DFT results

Formula & Symmetry & System & Functional & Remark & Result \\
\hline
Cu$_{2}$BeI$_{4}$ & I$\bar{4}$2m & (101) surface plane, 21.0 Å film & LDA & doubtful: it includes the strain energy of another functional's geometry & surface energy 0.21 J/m² \\
Ti6PdSn & Pm-3 & neutral Sn vacancy, 32-atom cell & OFR2 & - & density of states within about 0.4 eV of the Fermi level 1.299 states/eV per atom \\
Sn$_{2}$Ni$_{4}$Ca & I4/mcm & (101) surface plane, 5.4 Å film & HSE06 & - & calculated band gap 0.00 eV \\
Fe4Co5Ni7 & P2/m & Zn substituting for Fe (site 4 of 4), 1 in 8 & r2SCAN & - & substitution energy 0.36 eV \\
MnCsTe$_{2}$ & P$\bar{1}$ & - & N12 & - & largest spin moment on one atom 3.441 μB \\
Au4Cu & I4/mmm & (101) surface, 8.5 Å film & r2SCAN & - & density of states within about 0.2 eV of the Fermi level 0.295 states/eV per atom \\
WSSe & Pnnm & - & mTASK & doubtful & electron effective mass 0.47 electron masses \\
C11b PdTi$_{2}$ & - & ruthenium incorporated on the titanium sublattice, 1 in 18 & r2SCAN & - & substitution energy 0.39 eV \\
Zn$_{2}$Pd$_{3}$AgSi$_{4}$ & C2 & - & rev-vdW-DF2 & - & density of states within about 0.4 eV of the Fermi level 0.281 states/eV per atom \\
HfSc$_{5}$N$_{6}$ & C2/m & (010) surface plane, 14.2 Å film & PBEsol & - & work function 2.34 eV \\
Sr$_{6}$TeS$_{4}$Se & C2/m & - & BEEF-vdW & doubtful & electron effective mass 0.43 electron masses \\
Ga$_{2}$V$_{3}$TaC$_{2}$ & P3m1 & - & r2SCAN & - & density of states within about 0.4 eV of the Fermi level 0.528 states/eV per atom \\
Sn$_{2}$InCu$_{2}$Ag$_{3}$ & Pm & cadmium incorporated on the silver sublattice (next to 2 Ag, 4 Cu, 2 In and 3 Sn), 1 in 12 & HSE06 & - & density of states within about 0.4 eV of the Fermi level 0.262 states/eV per atom \\
Pb5S2Se2Te & Cm & - & optPBE-vdW & - & calculated widest gap near the Fermi level 0.540 eV; calculated gap between filled and empty levels 0.540 eV \\
trigonal selenium & P3$_{1}$21 & substitutional bismuth, 1 in 27 & rev-vdW-DF2 & doubtful & substitution energy -0.08 eV \\
Y3Co & Pnma & (100) surface, 3.4 Å film & MS1 & - & work function 2.74 eV \\